Task: estimate the optB88-vdW//r2SCAN+rVV10 result for (cyclopentadienyl)trimethoxohafnium adsorbed on a full inhibitor layer of acetylacetone (enol) (bound by Hacac → C5H7O2* + ½ H2; 2.5 per nm²) on clean Ru(0001) (A = 1.57 nm² per cell) (remark: not checked against measurements).
Answer: molecular ΔE$_{ads}$ (negative for binding) -1.04 eV

Task: estimate the rev-vdW-DF2//r2SCAN+rVV10 result for Mo(CO)6 adsorbed on a full inhibitor layer of methanethiol (bound by MeSH → CH3S* + ½ H2; 7.8 per nm²) on clean Mo(110) (A = 1.54 nm² per cell) (remark: not checked against measurements).
Answer: molecular ΔE$_{ads}$ (negative for binding) -0.38 eV

Task: estimate the HSE06-D3(BJ)//r2SCAN+rVV10 result for acetic acid adsorbed on amorphous SiO2 with 4.1 OH per nm² (1.45 nm² cell) (remark: not checked against measurements; one patch of a glass that a learned potential made; the slab has a lower form).
Answer: molecular ΔE$_{ads}$ (negative for binding) -1.12 eV

Task: estimate the rev-vdW-DF2//r2SCAN+rVV10 result for HfCl4 adsorbed on a full inhibitor layer of acetic acid (bound by AcOH + OH* → C2H3O2* + H2O; 5.4 per nm²) on a-Al$_{2}$O$_{3}$ with a surface OH coverage of 7.2 per nm² (A = 1.11 nm² per cell) (remark: not checked against measurements; includes a rearrangement of the surface; one patch of a glass that a learned potential made; the reference layer relaxed to a lower form; the slab has a lower form).
Answer: molecular ΔE$_{ads}$ (negative for binding) -1.50 eV

Q: What does rev-vdW-DF2//r2SCAN+rVV10 give for butanoic acid adsorbed on clean W(110) (A = 1.13 nm² per cell) (remark: this method missed its lab check on desorption; the adsorbed molecule has a nearly broken bond)?
A: The molecular ΔE$_{ads}$ (negative for binding) is -1.94 eV.

Task: estimate the optB88-vdW//r2SCAN+rVV10 result for bis(ethylcyclopentadienyl)ruthenium adsorbed on a full inhibitor layer of benzotriazole (bound by benzotriazole → C6H4N3* + ½ H2; 5.0 per nm²), less one molecule per cell, on TiN (100), bare (A = 1.78 nm² per cell) (remark: not checked against measurements).
Answer: molecular ΔE$_{ads}$ (negative for binding) -0.82 eV

Q: What does r2SCAN+rVV10 give for bis(2,4-dimethylpentadienyl)ruthenium adsorbed on a full inhibitor layer of acetic acid (bound by AcOH + NH2* → C2H3O2* + NH3; 4.3 per nm²) on amorphous Si$_{3}$N$_{4}$ with surface densities of 4.3 NH$_{2}$ and 4.3 NH per nm² (A = 1.16 nm² per cell) (remark: not checked against measurements; one patch of a glass that a learned potential made; the slab has a lower form)?
A: The molecular ΔE$_{ads}$ (negative for binding) is -0.81 eV.

Q: What does r2SCAN+rVV10 give for tetrakis(dimethylamido)hafnium adsorbed on a full inhibitor layer of iodoethane (bound by EtI → C2H5* + I*; 2.7 per nm²) on clean Cu(111) (A = 1.48 nm² per cell) (remark: not checked against measurements)?
A: The molecular ΔE$_{ads}$ (negative for binding) is -0.75 eV.

Task: estimate the ωB97M-V//r2SCAN+rVV10 result for dichlorobis(cyclopentadienyl)hafnium adsorbed on a full inhibitor layer of acetic acid (bound by AcOH + OH* → C2H3O2* + H2O; 6.7 per nm²) on a-HfO$_{2}$ with a surface OH coverage of 6.7 per nm² (A = 1.19 nm² per cell) (remark: not checked against measurements; one patch of a glass that a learned potential made).
Answer: molecular ΔE$_{ads}$ (negative for binding) -1.06 eV